Calculated properties

## reaction EtCpH* → (EtCp)* + H* on Ni/Si-terminated NiSi(111) precovered with 1.9 (EtCp) per nm², 1.54 nm² cell, EtCpH: 1-ethylcyclopentadiene
rev-vdW-DF2 results
remark: this method missed its lab check on clean surfaces' barriers; any barrier to entering the layer is left out
apparent activation energy relative to the gas-phase reactant: -1.21 eV

## bare Cu(111) surface, Mo atom (in F5Mo; bonded to 5 F, and to Cu of the surface) of the adsorbed product of the step MoF6 → MoF5* + F*, coverage 1.14 per nm²
r2SCAN on r2SCAN+rVV10 geometries results
remark: may be in another magnetic state; the product may have lower forms
Q_Bader of Mo (ground state): 2.26 e
final-state Bader charge of Mo, including the core-hole charge: 1.95 e
local spin magnetic moment on Mo in the ground state: 0.01 μB
spin moment on the molybdenum atom in the core-hole final state: 2.04 μB
Bader electrons gained by the adsorbate upon core-hole creation (overestimates the charge transfer): 1.20

## product complex of the gas-phase reaction Hf(CH3)2Cp2 + SiCl(OSiH3)3 → Hf(CH3)2CpCl + Si(OSiH3)3(cyclo[CHCHCHCHCH]), singlet; second reactant: a molecular model of a chloride; surface modeled: silica
PBE0-D3(BJ)//ωB97X-D3(BJ) results
remark: not checked against measurements
enthalpy change from the free reactants at 298 K: 20.6 kJ/mol

## thermal ALD of TaN on N-terminated ε-TaN(10-11) from Ta(N(CH3)2)5, then H2, then NH3, doses: 10 Pa for 2 s then 100 Pa for 10 s then 100 Pa for 10 s, with 5 s purges
a mean-field microkinetic model on rev-vdW-DF2 (worse than guessing on published processes) results
remark: this model missed its lab check; the model lacks some of a nitride's states, so a lack of growth may be false; the model has no sink for the precursor's carbon, so any that stays limits growth; no growth of TaN; that may be false, as this functional puts deposition too far uphill; the amount may depend on the film's assumed reach
net GPC (N, 300 °C): 0.20 atoms/nm²
net GPC (Ta, 300 °C): 0.13 atoms/nm²

## Cd1 Mg3 Te4 [No. 215], F interstitial, an ordered alloy, in the growth that favours it most, with chemical potentials relative to the elements of -4.83 eV for F
r2SCAN+rVV10 with HSE06 band edges + a polaron self-interaction correction results
remark: a lower state may be missing; not checked against measurements
defect formation energy ΔHD,q (q = 0, EF = EV): 1.85 eV

## Sb in place of one Ti atom 0.8 Å below the Si/Ti-terminated TiSi(210) surface, axes b < c < a, Sb relaxes off the site
RPBE on rescaled rev-vdW-DF2 geometries results
remark: the same calculation in rev-vdW-DF2 missed its lab check on pure metals
Sb-on-Ti defect formation energy E_f (chemical potentials: gas-phase SbH3 − 3/2 H2 for Sb, elemental solid for Ti): 1.23 eV
ΔE_seg (this site minus the equivalent site at 5.1 Å depth): -2.60 eV

## amorphous In-Zn oxide (In:Zn = 1:5), O atom (bonded to 1 In and 3 Zn; 2.81 Å from the defect) at an O vacancy (charge 0; the missing O was bonded to 2 In and 2 Zn; nearest metals In at 1.5 Å, Zn at 2.0 Å, In at 2.5 Å, Zn at 2.5 Å and Zn at 3.3 Å)
HSE06 on r2SCAN geometries results
remark: such values missed their lab check; a learned potential made the glass; includes a lasting rearrangement of the glass
C_Q (e²qQ/h) of ¹⁷O: 3.94 MHz

## β-Ga2O3(010) with no adsorbed species, band of the torsion of CH3 bonded to Si (mixed with the rock of CH3 bonded to Si; one mode per cell) at the reacting site after the step SiMe3(NMe2) → SiMe3* + NMe2*, 1.4 nm² cell
PBEsol results
remark: not checked against measurements; the product may have lower forms; less sure, as it couples to atoms that were held
IR intensity per cell from the dynamic dipole normal to the surface: 0.3 km/mol

## perovskite SrHfO3 with 2 Na for Sr and 1 O vacancy in 8 formula units, lowest arrangement found, stress-free, space group Pm, pseudocubic axes a ≤ b ≤ c, single domain at 0 K and fixed strain
r2SCAN+rVV10 with PBEsol's Born charges and ε∞ results
remark: this method missed its lab check; its force constants are noisier than usual
orientationally averaged static dielectric constant: 25.1
static dielectric constant along a: 24.8
static relative permittivity along the b axis: 24.6
static relative permittivity along the c axis: 25.8

## V_O–H complex near the a-SiO2/1L-MoS2 interface, 1.8 Å into the amorphous SiO2 from interface 1
HSE06+D3(BJ) results
remark: one site in one model; the passivant doesn't stay bonded at the defect
total spin magnetization in charge state +2: 1 μB
nearest-neighbour distance of the H atom (H–S), q = +2: 1.379 Å
net atomic charge on the H atom from IAO population analysis, charge state +2: 0.09 e
Hirshfeld spin population of the most spin-polarized atom, Mo, charge state +2: 0.65 μB

## reaction O2* → 2 O* on Ru(10-15) precovered with 0.6 cymene per nm², 1.69 nm² cell, cymene: p-cymene
harmonic transition-state theory on RPBE//rev-vdW-DF2 results
remark: the search may have missed a lower arrangement of the layer
log10 of the site-normalized backward rate constant in s⁻¹ at unit coverages, 300 °C: -19.1

## Si(100)-(2×1), with one H on each dimer atom, etch step Cl(g) → Cl (on its neighbour Si), with the surface's Si-Si parted (the first reaction of Cl• near the Si-Si back bond of (*Si)2(*SiH)SiCl), 1.18 nm² cell
HSE06-D3(BJ)//r2SCAN+rVV10 results
remark: this method missed its lab check on barriers; a barrierless path may exist; another bond may react more easily; its electronic state is in doubt; semilocal DFT tends to lower or remove radicals' barriers; the etchant has already bound at the start; the path was followed in a higher electronic state; the saddle covers only part of the step; the saddle may be that of another motion
barrier height for the reverse reaction: 0.50 eV

## initially bare rutile SnO2(110), after replacing 0.8 O per nm² by S, reaction O(surface) + 1/2 S2(g) → S(surface) + 1/2 O2(g), 1.29 nm² cell
rev-vdW-DF2//r2SCAN+rVV10 results
remark: not checked against measurements; sensitive to the slab's thickness
integral reaction energy at this coverage, averaged from zero coverage: 0.97 eV

## monoclinic HfO2 with a fluorinated (001) face carrying bridging fluorine at an areal density of 7.6 nm⁻², C atom (bonded to 2 O) of intact adsorbed CO2, coverage 0.95 per nm²
r2SCAN ΔSCF on r2SCAN+rVV10 geometries results
remark: not checked against measurements; one of several forms of this termination; the surface is metastable, as it has a lower form
initial-state part of BE(C 1s) − BE(1s of C bonded to 2 O in CO2 gas): 1.33 eV

## clean nickel (111) surface, ordered monolayer of the phosphonic acid C8H19O3P (R-PO(OH)2 → RPO3* + H2, R = octyl), 4.81 molecules per nm², 1 per cell
rev-vdW-DF2 results
remark: this kind of calculation missed its lab check
monolayer thickness d between the uppermost atoms of the uncoated substrate and of the molecules, neglecting H: 10.9 Å

## reaction 5 Ti(N(CH3)2)4(g) + 3 SiH4(g) → Ti5Si3(s) + 20 CH3NCH2(g) + 16 H2(g)
r2SCAN+rVV10//rev-vdW-DF2 results
remark: this method missed its lab check, putting depositions too far uphill
ZPE-uncorrected reaction energy (electronic energies only): 29.22 eV
ΔG at 200 °C with each gas at 1 bar: 7.39 eV
ΔG at 300 °C with each gas at 1 bar: 3.57 eV
ΔG at 400 °C with each gas at 1 bar: -0.28 eV

## lead-doped In2O3 (Ia-3) with [Pb_In] = 1.9×10²¹ cm⁻³ (6.25% of that sublattice), periodic array of neutral dopants, site beside 6 O, at the undoped r2SCAN lattice, site symmetry 2, no spin-orbit coupling
TASK on r2SCAN geometries results
remark: not checked against measurements; another form is close in energy, and other methods may prefer it; its carriers are neither clearly free nor bound
calculated band centre of the majority-spin Pb s impurity band in the band gap above the VBM: 2.48 eV
calculated E − EV at the bottom of the majority-spin Pb s gap level: 2.11 eV
calculated majority-spin Pb s gap-level top, E − E_VBM: 2.59 eV
electron filling of the spin-majority Pb s-derived gap level: 88 %
percentage of the majority-spin Pb s in-gap level residing on the Pb atom: 36 %

## NH3* → NH2* + H* on Mo(321) precovered with 7.2 Br/nm², 1.11 nm² cell
harmonic transition-state theory on rev-vdW-DF2 results
remark: this method missed its lab check on clean surfaces' barriers
200 °C forward rate constant, log10(k/s⁻¹): 5.3
300 °C forward rate constant, log10(k/s⁻¹): 6.6
400 °C forward rate constant, log10(k/s⁻¹): 7.5
log10 of the site-normalized backward rate constant in s⁻¹ at unit coverages, 300 °C: -1.8

## aqueous conversion of [Cr(C6H5O2)(H2O)4]²⁺ (octahedral, quartet, ligand bound by 1 phenolic O and 1 phenolic OH, protonated at coordinated phenolic O) to [Cr(C6H5O2)(H2O)5]²⁺ (octahedral, quartet, ligand bound by 1 phenolic O, protonated at phenolic O), balanced by liquid water; ligand, in any protonation state: catecholate
r2SCAN-D4/SMD//B3LYP-D4 with no outer waters results
remark: not checked against measurements
standard Gibbs free energy change at 25 °C: -5.7 kJ/mol

## amorphous In-Ga-Zn oxide (In:Ga:Zn = 3:2:1), O atom (neighbours Ga at 1.83 Å (which has 4 O), Ga at 1.88 Å (4 O), Ga at 1.92 Å (5 O); 2.4 Å from the defect) at an O vacancy (charge 0; the missing O was bonded to 2 In and 2 Ga; nearest metals In at 1.9 Å, Ga at 2.2 Å, In at 2.3 Å, Ga at 2.4 Å and In at 2.9 Å), 1 eV broadening, energy scale calibrated to ZnO's measured peak
r2SCAN with half a core hole results
remark: not checked against measurements; a learned potential made the glass
peak absorption cross section at the oxygen K edge (1st peak out of 2): 1.34 Mb
σ_peak (O K-edge, 2nd of 2 peaks): 0.69 Mb

## hexagonal GaN, Sb-for-Ga substitution, charge +1, 1 unpaired electron, no free-carrier scattering, averaged over directions
PBEsol (partly with r2SCAN force constants) + T-matrix and Boltzmann transport results
remark: the same calculation in r2SCAN missed its lab check on dopants that give free carriers; the defect's scattering is probably a little low; leaves out scattering by the defect's spin or reorientation; rough, as it's largely extrapolated to long waves
lattice thermal conductivity (LTC) with 1 × 10^21 defects/cm^3 at room temperature: 22.2 W/(m·K)

## bare Rh(111) surface, reaction WCl4* → WCl3* + Cl* (further dissociation; following WCl5 → WCl4* + Cl*; the grafted W is bonded to four Rh of the surface), 0.99 nm² cell
rev-vdW-DF2//r2SCAN+rVV10 results
remark: not checked against measurements; its electronic state is in doubt; other bonds change too; r2SCAN+rVV10's magnetism here may be an artefact
reaction energy (negative = exothermic): -0.04 eV

## SiO2/Si0.75Ge0.25(001) stack with the Si0.75Ge0.25 coherently strained to silicon, Si atom (bonded to 1 H at 1.57 Å and 3 Si at 2.33 to 2.34 Å; bonded to the added H; 8.7 Å into the Si0.75Ge0.25 from the other interface) at interstitial H (charge +1; 8.1 Å into the Si0.75Ge0.25 from the interface) in a stack
HSE06 results
remark: one small model of the interface; the alloy is an ordered stand-in
q_Si (IAO, ground state): 0.20 e

## clean TiN(100) slab, Sn atom (in C6H18N3Sn; bonded to 3 N) of the adsorbed product of the step Sn(NMe2)4 → Sn(NMe2)3* + NMe2*, coverage 0.86 per nm²
r2SCAN+rVV10 results
remark: the product may have lower forms
shortest Sn–N bond length: 2.21 Å
d_max(Sn–N): 2.29 Å
vertical offset Δz from the highest non-H atom of the pre-adsorption surface: 3.3 Å

## one Ca atom on suspended single-layer 1H-WSe2 with two adjacent Se2 double vacancies, each an empty column
r2SCAN+rVV10 results
remark: not checked against measurements; an electronic state is unsure; the highest hop lies on one face, not in the crossing; assumes that the spin changes freely; leaving the opening costs more
Eb for penetration through the sheet, from the landing site: 1.86 eV

## Al(CH3CH(CH2)CH3)3 adsorbed on Al-terminated RuAl(100) precovered with 1.9 (EtCp) per nm², 1.61 nm² cell
optB88-vdW//rev-vdW-DF2 results
remark: the same calculation in rev-vdW-DF2 missed its lab check on clean surfaces; the layer rearranges into a lower form than its reference; it binds differently on the clean surface
change in adsorption energy relative to the clean surface (positive = weaker binding): 0.50 eV

## amorphous InGaZnO4 surface at a coverage of 6.9 OH per nm², C atom (in C2H5Al; bonded to 3 H and C) of the adsorbed product of the step O-H* + O-AlEt2* → (O)2AlEt* + C2H6 (earlier: AlEt3 monomer binds at O-H and loses Et as C2H6), coverage 0.86 per nm²
r2SCAN ΔSCF on r2SCAN+rVV10 geometries results
remark: not checked against measurements; one small patch, and a learned potential made the glass; the surface is metastable, as it has a lower form; the product may have lower forms
carbon 1s core-electron binding energy shift (ΔCEBE) relative to the C site bonded to 3 H and one C in gaseous Al(C2H5)3: -1.38 eV
carbon 1s initial-state core-level shift relative to C bonded to 3 H and C in gaseous AlEt3: -0.24 eV
CLS_FS of C 1s with respect to C bonded to 3 H and C in gaseous AlEt3: -1.14 eV

## the gas-phase dissociative ionization e⁻ + Hf(NMe2) → Hf + NMe2⁺ (rearranged) + 2 e⁻
PBE0-D3(BJ)//ωB97X-D3(BJ) results
remark: not checked against measurements; an atom's spin-orbit lowering may be too small
0 K thermochemical limit for the reaction: 9.77 eV

## amorphous Ga-Zn oxide (Ga:Zn = 2:1), Ga atom (bonded to 4 O; 3.97 Å from the defect) at interstitial H (charge -1; as H on metal; nearest metals Zn at 1.7 Å, Ga at 1.7 Å, Ga at 3.2 Å, Ga at 3.3 Å and Ga at 3.4 Å)
r2SCAN results
remark: not checked against measurements; a learned potential made the glass; usually not the lowest form at this charge; includes a lasting rearrangement of the glass; without the cell's charged background, about 0.2 eV higher per unit of positive charge; with the core hole its sign may differ
Ga 1s BE shift (initial state only) vs. mean Ga BE of the defect-free film: 0.25 eV
ΔEB(Ga 1s, initial state) with respect to the same site in the defect-free cell: 0.12 eV

## 4H-SiC, F interstitial adjacent to a Si vacancy, in its lowest form at each charge
HSE06 results
remark: the spin is unsure; not checked against measurements
E(0/-) - E_VBM: 1.84 eV
pressure coefficient of the (0/-1) transition level relative to the valence band maximum: -2 meV/GPa
pressure coefficient of EC − ε(0/-1): 4 meV/GPa

## interstitial Sb in amorphous SiBCN containing 8% H, mean over cells' lowest sites
DD-PBE0 on r2SCAN geometries results
remark: not checked against measurements; the glass is a bond-switching model; the guest binds to a flaw of the glass in some cells; inside a band
E(4+/3+) - E_VBM: -0.25 eV

## wurtzite Ga0.67Sc0.33N(0001) film sandwiched between N-terminated ZrN(111) electrodes under short-circuit conditions, 8 cation planes thick, ordered alloy with zigzag chains of the rarer cation, rock-salt ZrN strained to fit the film, abrupt single-domain model
r2SCAN+rVV10 results
remark: this method missed its lab check; an electrode reconstructed; includes any change in the interface's bonding
electron barrier with polarization pointing away from the electrode minus that with it pointing toward the electrode: 1.54 eV
effective charge-screening length l_eff: 0.066 Å